Computed values

- hexagonal Bi2Si3O9 (P63/m, no. 176): r2SCANh magnetic moment 0.00 μB per atom